Calculated properties

adsorbed W monomer on S-modified Ru(0001) (¼ ML S) by r2SCAN+rVV10 (remark: the added element's arrangement is assumed) → adatom–Ru bond length (shortest) at the lowest-barrier diffusion transition state 2.24 Å, saddle-point height over the outermost atom of the clean surface, lowest-energy hopping path 0.14 Å, Bader partial charge at the lowest-barrier hop's transition state 0.71 e, magnitude of the Hirshfeld atomic spin population N↑ − N↓ of the adatom at the easiest hop's saddle point 0.00 Bohr magnetons
amorphous InGaZnO4 of low density (5.53 g/cm³), In atom (bonded to 5 O; 3.37 Å from the defect) at an O vacancy holding one H (charge +1; as H on metal; the missing O was bonded to 1 In and 2 Ga; nearest metals Ga at 1.8 Å, Ga at 1.8 Å, In at 2.2 Å, Zn at 3.4 Å and In at 3.4 Å) by HSE06 on r2SCAN geometries (remark: such values missed their lab check, which had only other elements; a learned potential made the glass) → indium-115 quadrupolar coupling C_Q 306 MHz
vacuum-separated ZrO2 (101) slab containing 8 cation planes and constructed from the non-centrosymmetric orthorhombic structure (space group Pca2_1), polar axis [001], coverage of 3 H2O per 37 Å² on each face, with 1 H⁺ per 37 Å² shifted from the positive face to the negative face by r2SCAN+rVV10 (remark: not checked against measurements) → average bond length d_avg of O coordinated to 2 metal atoms at the surface with positive polarization charge 2.01 Å, mean Bader charge qB of μ_2-O at the surface on the positive side of the polarization -1.28 e, average bond length d_avg of O coordinated to 3 metal atoms at the surface with positive polarization charge 2.12 Å, mean Bader charge qB of μ_3-O at the surface on the positive side of the polarization -1.33 e, mean bond length ⟨d⟩ between OH and its 1 cation neighbour on the face with positive bound charge 2.11 Å, average Bader charge qB of OH attached to 1 cation on the positively polarised face -0.71 e
α-quartz SiO2, pair made of sulfur substituting for oxygen and carbon substituting for silicon, C1-symmetric defect with net charge +1 by HSE06 at r2SCAN's lattice → interatomic distance d_C–O from the defect C, averaged over 3 adjacent O atoms 1.277 Å
aqueous cleavage of the Si-O bond of Si(OH)-O at a corner of the prism Si6O9, on the edge between its two triangles, whose other corners bear H (a cluster model of SiO2) by OH⁻, extra explicit waters: 3, etchant: 1 M, mechanism: associative by B3LYP-D4/C-PCM (remark: this method missed its lab check) → rise in G at 25 °C evaluated between the same two points as the ωB97M-V barrier 72.8 kJ/mol
m-HfO2, lutetium substituting for hafnium, total spin moment of 1 μB in the 0 charge state and 0 μB in the -1 charge state by HSE06 hybrid DFT (remark: the same atoms are lower as another defect; the host also self-traps holes; such energies were too low in their lab check) → E_opt (vertical), hole photoionization to the valence band from charge 0 1.73 eV
O* on Rh(111) with 7.9 pre-adsorbed O* per nm², surface cell area 1.01 nm² by rev-vdW-DF2 → net QTAIM charge on the adsorbate -0.67 e, ΔΦ_ads 0.07 eV, harmonic ν_max of the adsorbate 504 cm-1
the reaction MoF3* → MoF2* + F* on Si-terminated hexagonal MoSi2(10-11) by r2SCAN+rVV10//rev-vdW-DF2 (remark: the same calculation in rev-vdW-DF2 missed its lab check; the surface itself rearranges; a bond is so stretched that an adsorbate may be little more than its pieces; the saddle has no imaginary mode on a rigid slab; the barrier may be too low, as DFT didn't follow the whole path; the barrier may be far too high, as the path may not begin at the reactant's lowest pose; the path may not begin at the reactant's pose) → energy barrier for the surface reaction from the adsorbed initial state 0.91 eV
pyridine adsorbed on bare NiSi(010), in the setting Pnma, whose b is the shortest axis, associative (non-dissociative) adsorption at 0.89 nm⁻² by r2SCAN+rVV10 (remark: not checked against measurements; the thin slab distorts; the surface is metastable, as it has a lower form) → binding energy to the surface (negative if bound) -2.24 eV
SnNb3S6 (P6_3/mcm, no. 193), at the r2SCAN equilibrium geometry by HSE06 + Boltzmann transport with a constant relaxation time (remark: the same calculation in r2SCAN missed its lab check on Hall coefficients for a constant mean free path; so anisotropic that a polycrystal's value can lie far from the mean; numerically unsure, as it hardly conducts in one direction) → low-field ordinary Hall constant at 295 K for a field applied along the a direction (positive if hole-like) 5.41 ×10⁻¹⁰ m³/C, normal Hall coefficient at 295 K in a weak magnetic field parallel to c (negative for n-type conduction) 14.1 ×10⁻¹⁰ m³/C, ordinary Hall effect (OHE) coefficient averaged over orientations at 295 K (weak field, negative for electrons) 8.31 ×10⁻¹⁰ m³/C
CHCHCHC(ads) → CHCHC(ads) + CH(ads) on Al-terminated theta-CuAl2(001) by harmonic transition-state theory on r2SCAN+rVV10//rev-vdW-DF2 (remark: the same calculation in rev-vdW-DF2 missed its lab check on barriers) → log10 of the forward rate coefficient in s⁻¹ at 200 °C -0.3, log10 of the forward rate coefficient in s⁻¹ at 300 °C 2.1, log10 of the forward rate coefficient in s⁻¹ at 400 °C 3.8, log10 of the site-normalized backward rate constant in s⁻¹ at unit coverages, 300 °C -0.2
cyclo[CH2CH2CH2CHCH] adsorbed on Ir(111) by rev-vdW-DF2 → change in zero-point vibrational energy (ZPVE) upon adsorption -0.01 eV, net QTAIM charge on the adsorbate -0.05 e, work-function difference between the surface with and without the adsorbate, one adsorbate per 1.03 nm² -0.86 eV, harmonic ν_max of the adsorbate 2989 cm-1
4H-SiC (P63mc), interstitial Ti, 4H polytype, charge +2, spin 1, about C3v symmetry, nucleus: Si with 4 C at 1.88 Å, 3.95 Å from the atom with the most spin, mean of 3 alike by HSE06 hybrid DFT (remark: the isotropic part lacks core polarization) → isotropic hyperfine interaction with the ²⁹Si nucleus 4.81 MHz, ²⁹Si dipolar hyperfine coupling T (A∥ = a_iso + 2T) 0.20 MHz
aqueous cleavage of the B-O bond of B(OH)2-OSi(OH)3 (a cluster model of borosilicate glass) by OH⁻ with N(CH3)4⁺, microsolvated by 3 additional H2O, c(preassociated etchant) = 1 mol/L, associative path by PBE0-D3(BJ)/SMD//B3LYP-D4 (remark: this method missed its lab check) → Gibbs energy of activation at 25 °C taken as the largest increase from the reactants or any preceding minimum 40.3 kJ/mol, log10 of the Eyring rate constant per bond (s⁻¹) at 25 °C and 1 M preassociated etchant 5.7
*CHCCHCHCHO → *CHCCHCHCO + *H over Mo(110) by RPBE//rev-vdW-DF2 (remark: not checked against measurements) → ΔrE for separately adsorbed species -0.61 eV
(001)-oriented polar orthorhombic Hf0.5Zr0.5O2 (space group Pca2_1) between short-circuited (110)-oriented tungsten electrodes, 8 cation planes thick, ordered alloy, bcc W strained to fit the film, single domain, polarization counted from cubic fluorite, with Si in place of all the outermost cations at its top interface, polarized toward the top interface, at the interface that the polarization points away from by r2SCAN+rVV10 (remark: not checked against measurements) → film–electrode spacing, measured from the outermost cations to the first electrode plane 2.78 Å, buckling Δz of the first electrode plane 0.24 Å, net Bader charge on the half of the electrode adjacent to the interface 3.18 e/nm², average Bader charge of the film's outermost O atoms -1.26 e, maximum protrusion of film oxygen beyond the film's outermost cations 1.47 Å
GaN constrained to the flat-layered hexagonal structure with Sc (41.7% of total cations) segregated to every second cation layer along [0001], σ = 0, Ga28Sc20N48 supercell by DFT-LDA → lattice parameter a 3.472 Å, c-axis lattice parameter 4.433 Å
the aqueous cleavage of the Si-B bond of SiH2(OH)-BH3⁻ (a cluster model of boron-doped silicon) by HF, 3 further explicit waters, etchant at 1 mol/L, direct path with no adduct by r2SCAN-D4/SMD//B3LYP-D4 (remark: this method missed its lab check) → ΔG of the reactant complex vs. separated reactants (25 °C) 14.3 kJ/mol, free energy ΔG at 25 °C of the first activated complex, for transfer of H, taking the separated reactants as zero 64.7 kJ/mol, free energy of the intermediate before bond cleavage with respect to the isolated reactants at 25 °C 14.1 kJ/mol, relative Gibbs energy of the post-reaction complex (25 °C, separated reactants as zero) -90.0 kJ/mol
Mg-Ta co-doped wurtzite GaN with 16.7% Mg and 8.33% Ta on the cation sites, fully relaxed, single Ga36Mg8Ta4N48 SQS by r2SCAN meta-GGA (remark: not checked against measurements) → piezoelectric coupling coefficient kt^2 3.0 %
OH- and NH-terminated β-Si3N4(0001) (6.0 OH/nm², 6.0 NH/nm²), reaction O-H* + SiMe3(NMe2) → O-SiMe3* + HNMe2 (SiMe3(NMe2) = (dimethylamino)trimethylsilane), A = 1.50 nm², P = 10 Pa by transition-state theory on r2SCAN+rVV10 (remark: this method missed its lab check on sticking probabilities; a higher saddle may lie on the way; the saddle covers only part of the step; the slab has a lower form) → Arrhenius activation energy of the reaction from the adsorbed state at 250 °C 0.68 eV, log10 of the frequency factor for reaction of the adsorbed molecule in s⁻¹ at 250 °C 10.7, log10 of the first-order rate constant for reaction of the adsorbed species, in s⁻¹, at 250 °C 4.2, base-10 logarithm of the reverse rate coefficient in s⁻¹ at 250 °C -0.9, log10 of the reactive sticking coefficient at 250 °C -5.2
ZnTe (F-43m, no. 216), perfect 60° dislocation, 1/2⟨110⟩(111) slip system, line along ⟨110⟩, most stable core structure found, dipole array with a core–core distance of 20 Å by r2SCAN meta-GGA (remark: not checked against measurements) → prelogarithmic energy factor 0.302 eV/Å, volume change per unit dislocation length, Te/Zn core average 2.9 Å³/Å
InAs (F-43m) with Ge on 3.7% of the As sites (6.6×10²⁰ cm⁻³), periodic array of neutral dopants, at the undoped r2SCAN+rVV10 lattice by r2SCAN meta-GGA (remark: not checked against measurements) → SOC correction to EV − EF in a rigid-band model of the pristine host at equal hole density 0.097 eV
Li adatom on free-standing 1L 1H-MoSe2 with one top-face Se atom exchanged for O, adsorbed state for incidence from below by r2SCAN+rVV10 (remark: this method missed its lab check) → height above the mid-plane of the sheet -3.18 Å
gaseous GaO⁺, triplet, cation of: gallium monoxide by ωB97X-D3(BJ) → internuclear separation R(Ga–O) 1.865 Å